## Ca-Ni compound Ca3Ni (#63)
r2SCAN+rVV10 results
incompressibility: 26 GPa

## strontium cobalt iron oxide (Sr3CoFe2O9) (#12)
r2SCAN+U results
incompressibility: 149 GPa

## ZrTaAu (P4/nmm)
r²SCAN results
incompressibility: 157 GPa

## barium iron fluoride (BaFeF5) (#14)
r2SCAN+U results
incompressibility: 55 GPa

## calcium chromium niobium oxide (Ca2CrNbO6) (#14)
r2SCAN+U results
incompressibility: 182 GPa

## O1-CoO2 (P-3m1)
r2SCAN+U+rVV10 results
incompressibility: 78 GPa

## silver phosphide (Ag2P7) (#12)
r²SCAN results
incompressibility: 60 GPa

## W-Ni-Pt compound WNiPt6 (#139)
r²SCAN results
incompressibility: 271 GPa

## Zr-Au-Ga compound ZrAuGa (#187)
r²SCAN results
incompressibility: 139 GPa

## O7Si2Sn2Tl2 (#164)
r²SCAN results
incompressibility: 50 GPa

## lead tantalum sulfide (PbTa3S6) (#193)
r²SCAN results
incompressibility: 72 GPa

## C14H28CoN2O12 (#2)
r2SCAN+U+rVV10 results
incompressibility: 22 GPa

## strontium nickel germanide (SrNi2Ge) (#166)
r²SCAN results
incompressibility: 81 GPa

## B3FO7Sn3 (#33)
r²SCAN results
incompressibility: 27 GPa

## L12 Ni3Pd (Pm-3m)
r²SCAN results
incompressibility: 206 GPa

## neodymium scandium silicide (NdScSi) (#139)
r²SCAN results
incompressibility: 72 GPa

## La-Co-Ir-Al compound LaCoIr2Al4 (#166)
r²SCAN results
incompressibility: 122 GPa

## manganese gallium rhodium oxide (MnGaRhO6) (#102)
r2SCAN+U results
incompressibility: 230 GPa

## Y-Mg-Pd compound YMg11Pd (#12)
r²SCAN results
incompressibility: 47 GPa

## O4SeZn (#62)
r²SCAN results
incompressibility: 69 GPa

## AuCu2PtTi2Zn2 (#115)
r²SCAN results
incompressibility: 160 GPa

## titanium niobium indium carbide (Ti3NbIn2C2) (#156)
r²SCAN results
incompressibility: 148 GPa

## MgO6TeZr (#163)
r²SCAN results
incompressibility: 121 GPa

## C14H10Cl4Fe2N8 (#14)
r2SCAN+rVV10 results
incompressibility: 21 GPa

## NdMo2SbO9 (C2/c)
r²SCAN results
incompressibility: 47 GPa

## RhCuZn6 (Pmm2)
r²SCAN results
incompressibility: 130 GPa

## strontium indium bismuth arsenide (Sr2In2Bi2As) (#12)
r2SCAN+rVV10 results
incompressibility: 37 GPa

## Pd-Cu-In compound Pd5Cu2In (#139)
r²SCAN results
incompressibility: 165 GPa

## calcium iridium copper germanide (Ca2Ir4CuGe3) (#115)
r²SCAN results
incompressibility: 152 GPa

## scandium molybdenum oxide (Sc6MoO12) (#148)
r²SCAN results
incompressibility: 179 GPa

## Y3P2Se (P-3m1)
r²SCAN results
incompressibility: 87 GPa

## NaNdO12P4 (#14)
r²SCAN results
incompressibility: 51 GPa